Cs$_2$Ge$_2$O$_3$ (I2$_1$3) was studied in HSE06, where its theoretical direct band gap equals 2.44 eV.
LiTl$_2$InCl$_6$ (Fm$\bar{3}$m) was studied in HSE06, where its theoretical direct band gap equals 4.45 eV.
Ba$_2$PtTiO$_6$ (Fm$\bar{3}$m) was studied in HSE06, where its theoretical direct band gap equals 2.48 eV.
Within HSE06, K$_3$LuSi$_2$O$_7$ (P6$_3$/mmc) is found to have a theoretical direct band gap of 5.21 eV.
Cs$_2$Cu$_4$O$_3$ (C2/m) was studied in HSE06, where its theoretical direct band gap equals 2.21 eV.
rubidium germanium bromide (R3m) was studied in HSE06, where its theoretical direct band gap equals 1.26 eV.
Cs$_3$Sc(AsO$_4$)$_2$ (P$\bar{3}$m1) was studied in HSE06, where its theoretical direct band gap equals 6.04 eV.
Within HSE06, VSbO$_5$ (C2/c) is found to have a theoretical direct band gap of 3.50 eV.
Within HSE06, thallium tetrafluoroborate (I4$_1$/amd) is found to have a theoretical direct band gap of 7.15 eV.
TlSbO$_3$ (P$\bar{3}$1m) was studied in HSE06, where its theoretical direct band gap equals 3.72 eV.
Within r2SCAN, Tl$_2$CuAlF$_6$ (Fm$\bar{3}$m) is found to have a theoretical direct band gap of 1.64 eV.
Within HSE06, CdSeO4 (Pmn21) is found to have a theoretical direct band gap of 4.34 eV.
Within HSE06, Li2BaCaH6 (Cm) is found to have a theoretical direct band gap of 3.08 eV.
PbFCl-type NdSeF was studied in HSE06 (remark: 4f levels left out), where its theoretical direct band gap equals 1.74 eV.
Within HSE06, cesium tetrabromopalladate(II) (P4$_2$/mnm) is found to have a theoretical direct band gap of 2.68 eV.
Within HSE06, KCoS$_2$ (R$\bar{3}$m) is found to have a theoretical direct band gap of 2.53 eV.